We ran r2SCAN on S replacing Si at the (113) twin boundary in C54-phase TiSi2 (0.72 nm² of boundary area per solute atom, cell axes in order of increasing length a, b, c) (remark: not checked against measurements; the fracture surfaces are metastable) and found that its Rice-Wang strengthening energy per solute atom (positive = strengthening, negative = embrittling), solute left at its as-cleaved site is -1.29 eV, its segregation-induced change in ideal work of fracture per unit area, solute staying at its as-cleaved site is -0.29 J/m^2 and its ΔE_seg,surf vs substitutional site in bulk TiSi2, as-cleaved solute position, negative if bound is -1.61 eV.

We ran PBEsol on Zn at a Σ = 13 (31-40)[0001] symmetric tilt GB in hexagonal close-packed Ru (one solute per 0.83 nm² of boundary area) (remark: only its sign in r2SCAN was checked against measurements) and found that its Rice-Wang strengthening energy per solute atom (positive = strengthening, negative = embrittling), solute left at its as-cleaved site is -1.00 eV.

When Mo segregated at the Σ3 (112)[1-10] symmetric tilt grain boundary in fcc Rh (one solute per 0.71 nm² of boundary area) is calculated with r2SCAN (remark: only its sign was checked against measurements), the Rice-Wang change in cleavage work per impurity atom (negative when embrittling), impurity at its minimum-energy site on either cleaved surface is -0.26 eV and the solute-induced change in work of separation, with the solute at its most stable site on either fracture surface is -0.06 J/m^2.

When interstitial C solute at the symmetric tilt grain boundary of θ-CuAl2 with boundary plane (112) and tilt axis [1-10] (one solute per 0.83 nm² of boundary area) is calculated with r2SCAN (remark: not checked against measurements; the fracture surfaces are metastable), the Rice-Wang strengthening energy per solute atom (positive = strengthening, negative = embrittling), solute left at its as-cleaved site is 0.02 eV, the segregation-induced change in ideal work of fracture per unit area, solute staying at its as-cleaved site is 0.00 J/m^2 and the free-surface segregation energy from an interstitial site in bulk CuAl2 (negative if bound), solute left where the cleavage finds it is -0.28 eV.

When P on the Mo site at the (103)[010] symmetric tilt grain boundary in C11b MoSi2 (one solute per 0.99 nm² of boundary area) is calculated with PBEsol (remark: not checked against measurements), the Rice-Wang change in cleavage work per impurity atom (negative when embrittling), impurity at its minimum-energy site on either cleaved surface is -3.06 eV.

We ran RPBE on interstitial B at the coincidence interface of Al3Sc(111) with N-terminated WC-type TaN(0001) (one solute atom per 0.87 nm², matched at 1:4 surface cells, rotated by 0°, TaN strained by -1.6% and -1.6%) (remark: the same calculation in r2SCAN missed its lab check; an idealized interface, with no sites tried inside the TaN; the conductor would break within itself first; the fracture surfaces are metastable) and found that its Rice-Wang change in work of separation per solute atom, solute on the Al3Sc fracture surface (negative if embrittling) is -1.03 eV.

We ran RPBE+D4 on interstitial F at the coincidence interface of Si-terminated CoSi2(111) with two sheets of graphene (1 solute atom/1.10 nm², supercell matching 3:7 surface cells, rotation θ = 10.9°, ε(graphene) = 0.1%, 0.1%) (remark: the same calculation in r2SCAN missed its lab check; an idealized interface, with no sites tried inside the graphene) and found that its Rice-Wang change in work of separation per solute atom, solute on the CoSi2 fracture surface (negative if embrittling) is -0.64 eV.

When Co solute at the Σ13 (510)/[001] symmetrical tilt grain boundary of fcc Cu (one solute per 0.98 nm² of boundary area) is calculated with RPBE (remark: only its sign in r2SCAN was checked against measurements), the Rice-Wang strengthening energy per solute atom (positive = strengthening, negative = embrittling), solute left at its as-cleaved site is 0.20 eV.